First-principles data

crystal; case; method; remark; ⁹¹Zr isotropic hyperfine coupling constant [MHz]
monoclinic ZrO2; (La_Zr–V_O) defect complex, charge +2, spin 1/2, on the O site with 3 Zr at a mean 2.09 Å, about C1 symmetry, nucleus: Zr with 6 O at 1.98 to 2.15 Å, 2.15 Å from the atom with the most spin; r2SCAN on HSE06 geometries; "the isotropic part is numerically unsure by about 3 MHz; the isotropic part lacks core polarization; in a test radical the isotropic part was over 25% off the all-electron value"; 11.9